{"formula": "Mg2CdO3", "sg": "Immm", "xc": "r2SCAN meta-GGA", "net magnetization [μB per atom]": 0.00}
{"formula": "Sb₅Se₅S₂", "sg": "P1", "xc": "r2SCAN meta-GGA", "net magnetization [μB per atom]": 0.00}
{"formula": "CsAuSe₂", "sg": "P4/mbm", "xc": "r2SCAN meta-GGA", "net magnetization [μB per atom]": 0.00}
{"formula": "Ti₄BN₂", "sg": "Cmcm", "xc": "r2SCAN meta-GGA", "net magnetization [μB per atom]": 0.00}
{"formula": "chalcopyrite LiAlTe₂", "xc": "optB86b-vdW", "net magnetization [μB per atom]": 0.00}
{"formula": "AgB₃O₅", "sg": "Pna2₁", "xc": "r²SCANh", "net magnetization [μB per atom]": 0.00}
{"formula": "TiN", "xc": "DFT-LDA", "net magnetization [μB per atom]": 0.00}
{"formula": "La7Ta8VO8N16", "sg": "P1", "xc": "HSE06 hybrid DFT", "remark": "the magnetic order is undecided", "net magnetization [μB per atom]": 0.05}
{"formula": "MgZr₂N", "sg": "R3̄m", "xc": "r2SCAN meta-GGA", "net magnetization [μB per atom]": 0.00}
{"formula": "Y₂CS", "sg": "R3̄m", "xc": "r²SCAN+rVV10", "net magnetization [μB per atom]": 0.00}
{"formula": "Ti₂BeSi₂", "sg": "P4/mbm", "xc": "r2SCAN meta-GGA", "net magnetization [μB per atom]": 0.00}
{"formula": "CdZn7P8Se8S16", "sg": "C2", "xc": "r²SCAN+D4", "net magnetization [μB per atom]": 0.00}
{"formula": "LiSCN", "sg": "Pnma", "xc": "HSE06 hybrid DFT", "net magnetization [μB per atom]": 0.00}
{"formula": "NaCa₉Ti₉TaSi₁₀O₅₀", "sg": "P1", "xc": "r²SCAN+U", "net magnetization [μB per atom]": 0.00}
{"formula": "Na₄Sn₃S₈", "sg": "C2/c", "xc": "r²SCAN+rVV10", "net magnetization [μB per atom]": 0.00}
{"formula": "KZnP", "sg": "P63/mmc", "xc": "r²SCAN+rVV10", "net magnetization [μB per atom]": 0.00}
{"formula": "Li₁₆Mn₇TiTe₈O₄₈", "sg": "R3", "xc": "r²SCAN+U", "net magnetization [μB per atom]": 0.26}
{"formula": "Gd₁₆Bi₁₅PO₄₈", "sg": "R3", "xc": "r2SCAN meta-GGA", "remark": "the magnetic order is undecided", "net magnetization [μB per atom]": 0.00}
{"formula": "BiCoC₃O₃", "sg": "I4₁/amd", "xc": "r²SCAN+rVV10", "net magnetization [μB per atom]": 0.00}
{"formula": "Al(OH)3", "sg": "P212121", "xc": "HSE06 hybrid DFT", "net magnetization [μB per atom]": 0.00}
{"formula": "La₃AuSi₃", "sg": "Imm2", "xc": "DFT (PBEsol)", "net magnetization [μB per atom]": 0.00}
{"formula": "ScTi₃As₂", "sg": "I4mm", "xc": "r2SCAN meta-GGA", "net magnetization [μB per atom]": 0.00}
{"formula": "MnBO₃", "sg": "C2/c", "xc": "HSE06 hybrid DFT", "net magnetization [μB per atom]": 0.00}
{"formula": "TcMn₂C", "sg": "Pnma", "xc": "r2SCAN meta-GGA", "net magnetization [μB per atom]": 0.00}